Simulation summary

With HSEsol, we obtain for In3GaO6 (R3) a theoretical energy band gap of 2.60 eV.
With rSCAN, we obtain for TiVO3 (R-3) (remark: not the ground state) a net magnetic moment μ of 0.60 μ_B/atom.
Calculations on GeSi11 (P-4m2) (+3.6% biaxial strain in the (001) plane, other dimensions held) with DFT (PBE) yield a me* of 0.28 m_0.
With PET-MAD-S 1.6 (machine-learned potential), we obtain for Cu3Au-type Pt3Sn a longitudinal sound velocity vl (polycrystalline) of 3.666 km s⁻¹, a vt (polycrystal) of 1.643 km s⁻¹ and a Debye temperature from elastic constants of 218.0 K.
With SevenNet-0 (machine-learned potential), we obtain for Mg3CdZn2O6 (Cm) (-2% biaxial strain in the (001) plane) a strain energy of 5.099 meV atom⁻¹ and a mean biaxial stress (tension positive) of -3.161 GPa.
Calculations on InGa5N6 (Cm) (+2% biaxial strain in the (001) plane) with HSE06@PBE yield a theoretical energy band gap of 2.03 eV.
Calculations on CaSrZr2O6 (P4/mmm) with DFT (PBE) yield a me* of 0.50 m_0.
Calculations on a 2D slab of Ga4TeSeS2 (+2% biaxial strain in its plane) with DFT-LDA (remark: doubtful) yield a valence band maximum below the vacuum level of 5.84 eV.